Computed values

Within r²SCAN+rVV10, CsCd$_{2}$ScBr$_{8}$ (C2/m) is found to have an average QTAIM charge of Cs of 0.87 e, an average QTAIM charge of Cd of 1.04 e, an average QTAIM charge of Sc of 1.93 e and an average QTAIM charge of Br of -0.61 e.
Within r²SCAN, Ti$_{3}$Nb$_{3}$GeSi$_{2}$ (P$\bar{6}$2m) is found to have an average QTAIM charge of Ti of 1.15 e, an average QTAIM charge of Nb of 0.56 e, an average QTAIM charge of Ge of -1.83 e and an average QTAIM charge of Si of -1.66 e.
Within r²SCAN+rVV10, PTeSe$_{3}$ (P2$_{1}$/c) is found to have an average QTAIM charge of P of 0.40 e, an average QTAIM charge of Te of 0.43 e and an average QTAIM charge of Se of -0.28 e.
Within r²SCAN, MgAg$_{2}$Al (P4/mmm) is found to have an average QTAIM charge of Mg of 1.59 e, an average QTAIM charge of Ag of -1.23 e and an average QTAIM charge of Al of 0.88 e.
NaMgPuCl$_{6}$ (P$\bar{3}$1c) was studied in r²SCAN+U, where its average QTAIM charge of Na equals 0.90 e, its average QTAIM charge of Mg equals 1.74 e, its average QTAIM charge of Pu equals 2.08 e and its average QTAIM charge of Cl equals -0.79 e.
Within r²SCAN, MnPd$_{4}$Zn (C2/m) is found to have an average QTAIM charge of Mn of 0.90 e, an average QTAIM charge of Pd of -0.35 e and an average QTAIM charge of Zn of 0.49 e.
Within r²SCAN, Sr5Ca7 (Pmm2) is found to have an average QTAIM charge of Sr of 0.57 e and an average QTAIM charge of Ca of -0.36 e.
Bi$_{5}$Se$_{8}$ (F$\bar{4}$3m) was studied in r²SCAN+rVV10, where its average QTAIM charge of Bi equals 1.14 e and its average QTAIM charge of Se equals -0.71 e.
PtGeTe (Pbca) was studied in r²SCAN, where its average QTAIM charge of Pt equals -0.68 e, its average QTAIM charge of Ge equals 0.64 e and its average QTAIM charge of Te equals 0.04 e.
Within r²SCAN+rVV10, CuSbSe2 (Pm) is found to have an average QTAIM charge of Cu of 0.41 e, an average QTAIM charge of Sb of 0.91 e and an average QTAIM charge of Se of -0.66 e.
Within r²SCAN+U, KNaCuP$_{2}$O$_{7}$ (P2$_{1}$/c) is found to have an average QTAIM charge of K of 0.89 e, an average QTAIM charge of Na of 0.90 e, an average QTAIM charge of Cu of 1.30 e, an average QTAIM charge of P of 3.85 e and an average QTAIM charge of O of -1.54 e.
CsTlGeO$_{2}$Se (P$\bar{1}$) was studied in r²SCAN+rVV10, where its average QTAIM charge of Cs equals 0.85 e, its average QTAIM charge of Tl equals 0.59 e, its average QTAIM charge of Ge equals 1.98 e, its average QTAIM charge of O equals -1.29 e and its average QTAIM charge of Se equals -0.84 e.
Ra2MoO3F4 (Cc) was studied in r²SCAN, where its average QTAIM charge of Ra equals 1.76 e, its average QTAIM charge of Mo equals 2.87 e, its average QTAIM charge of O equals -1.02 e and its average QTAIM charge of F equals -0.83 e.
AgCo(SO$_{4}$)$_{2}$ (P$\bar{1}$) was studied in r²SCAN+U, where its average QTAIM charge of Ag equals 0.82 e, its average QTAIM charge of Co equals 1.88 e, its average QTAIM charge of S equals 4.08 e and its average QTAIM charge of O equals -1.36 e.
Within r²SCAN, WCo5Ga4 (P4/mmm) is found to have an average QTAIM charge of W of 0.43 e, an average QTAIM charge of Co of -0.33 e and an average QTAIM charge of Ga of 0.30 e.
Within r²SCAN, GdOF (P4/nmm) is found to have an average QTAIM charge of Gd of 2.21 e, an average QTAIM charge of O of -1.37 e and an average QTAIM charge of F of -0.84 e.
Within r²SCAN+U, SrLa2Fe2O7 (I4/mmm) is found to have an average QTAIM charge of Sr of 1.64 e, an average QTAIM charge of La of 2.11 e, an average QTAIM charge of Fe of 1.87 e and an average QTAIM charge of O of -1.37 e.
Hf$_{6}$AlN (R$\bar{3}$) was studied in r²SCAN, where its average QTAIM charge of Hf equals 0.50 e, its average QTAIM charge of Al equals -0.91 e and its average QTAIM charge of N equals -2.07 e.
SnTa$_{2}$O$_{6}$ (C2/m) was studied in r²SCAN, where its average QTAIM charge of Sn equals 1.60 e, its average QTAIM charge of Ta equals 2.95 e and its average QTAIM charge of O equals -1.25 e.
Sc2Ga3 (Cmcm) was studied in r²SCAN, where its average QTAIM charge of Sc equals 1.40 e and its average QTAIM charge of Ga equals -0.93 e.
SrCa$_{2}$IrO$_{5}$ (Immm) was studied in r²SCAN, where its average QTAIM charge of Sr equals 1.62 e, its average QTAIM charge of Ca equals 1.55 e, its average QTAIM charge of Ir equals 1.73 e and its average QTAIM charge of O equals -1.29 e.
LaNi6Cu6 (Immm) was studied in r²SCAN, where its average QTAIM charge of La equals 1.51 e, its average QTAIM charge of Ni equals -0.23 e and its average QTAIM charge of Cu equals -0.02 e.
RbKFe$_{2}$Cl$_{8}$ (C2/m) was studied in r²SCAN+U+rVV10, where its average QTAIM charge of Rb equals 0.89 e, its average QTAIM charge of K equals 0.89 e, its average QTAIM charge of Fe equals 1.62 e and its average QTAIM charge of Cl equals -0.63 e.
RbTmS2 (R-3m) was studied in r²SCAN+rVV10, where its average QTAIM charge of Rb equals 0.80 e, its average QTAIM charge of Tm equals 1.99 e and its average QTAIM charge of S equals -1.39 e.
Rb$_{2}$Sc$_{2}$NpSe$_{6}$ (C2/m) was studied in r²SCAN+rVV10, where its average QTAIM charge of Rb equals 0.81 e, its average QTAIM charge of Sc equals 1.82 e, its average QTAIM charge of Np equals 1.91 e and its average QTAIM charge of Se equals -1.19 e.
SrLaO$_{2}$I (Cmcm) was studied in r²SCAN+rVV10, where its average QTAIM charge of Sr equals 1.57 e, its average QTAIM charge of La equals 2.01 e, its average QTAIM charge of O equals -1.39 e and its average QTAIM charge of I equals -0.80 e.
Within r²SCAN, CaYCu$_{4}$ (Imm2) is found to have an average QTAIM charge of Ca of 1.34 e, an average QTAIM charge of Y of 1.64 e and an average QTAIM charge of Cu of -0.74 e.
Within r²SCAN, MgZn$_{3}$Al$_{12}$ (P4/mmm) is found to have an average QTAIM charge of Mg of 1.55 e, an average QTAIM charge of Zn of -0.57 e and an average QTAIM charge of Al of 0.01 e.
Y$_{3}$Mg$_{3}$Ir$_{2}$Ag (P$\bar{6}$2m) was studied in r²SCAN, where its average QTAIM charge of Y equals 1.61 e, its average QTAIM charge of Mg equals 1.39 e, its average QTAIM charge of Ir equals -3.06 e and its average QTAIM charge of Ag equals -2.90 e.
FeSO$_{3}$ (R$\bar{3}$) was studied in r²SCAN+U, where its average QTAIM charge of Fe equals 1.54 e, its average QTAIM charge of S equals 2.61 e and its average QTAIM charge of O equals -1.39 e.
Within r²SCAN, YAsSe (P4/nmm) is found to have an average QTAIM charge of Y of 1.88 e, an average QTAIM charge of As of -0.59 e and an average QTAIM charge of Se of -1.29 e.
Co2Ni8Zn (C2/m) was studied in r²SCAN, where its average QTAIM charge of Co equals 0.19 e, its average QTAIM charge of Ni equals -0.08 e and its average QTAIM charge of Zn equals 0.29 e.